First-principles data

When the gas-phase ion-pair formation e⁻ + Ir(hfac)(CO)2 → Ir(hfac)(CO)⁻ + CO⁺ + e⁻ (hfac: hexafluoroacetylacetonato) is calculated with PBE0-D3(BJ)//ωB97X-D3(BJ) (remark: not checked against measurements), the thermochemical threshold energy at 0 K is 14.65 eV.
We ran scalar-relativistic r2SCAN on an isolated pair of neutral He and Lu atoms (lowest electronic state found, the interaction energy over the bare nuclei's repulsion) (remark: not checked against measurements) and found that its screening function (1.4 Å apart) is 0.00306, its screening function (1.5 Å apart) is 0.00220, its screening function (1.6 Å apart) is 0.00160, its screening function (1.8 Å apart) is 0.000905, its screening function (2 Å apart) is 0.000583 and its screening function (2.2 Å apart) is 0.000422.
We ran r2SCAN-D4/SMD//B3LYP-D4 with no outer waters on the aqueous conversion of [Ni(C4H4O6)(H2O)5] (octahedral, triplet, ligand bound by 1 carboxyl O, protonated at alcohol O ×2) to [Ni(C4H4O6)(H2O)4] (octahedral, triplet, ligand bound by 2 carboxyl O, protonated at alcohol O ×2) (balanced by liquid water; ligand, in any protonation state: L-tartrate) (remark: not checked against measurements) and found that its standard Gibbs energy change at 25 °C is 9.4 kJ/mol.
When F on O's site in wurtzite ZnO in P63mc (in its lowest form at each charge) is calculated with DD-r2SCAN (remark: not checked against measurements), the lowest principal value of the elastic dipole (positive if it expands the crystal) (charge +1, Fermi level at the valence band top) is 4.6 eV, the middle principal value of the elastic dipole (positive if it expands the crystal) (charge +1, Fermi level at the valence band top) is 6.0 eV and the highest principal value of the elastic dipole (positive if it expands the crystal) (charge +1, Fermi level at the valence band top) is 6.0 eV.